Computed values

Within HSE06 hybrid DFT, the (N_B + N_B) complex in h-BN (P6_3/mmc, No. 194) (at the measured lattice, charge -1, spin 1/2, about C1 symmetry, nucleus: B with 3 N at 1.43 to 1.45 Å, 2.43 Å from the atom with the most spin) (remark: a lower, rearranged state exists; in a test radical the isotropic part was over 25% off the all-electron value) is found to have an isotropic component of the boron-11 hyperfine interaction of 17.1 MHz and a ¹¹B anisotropic hyperfine constant b (A∥ = a + 2b) of 2.10 MHz.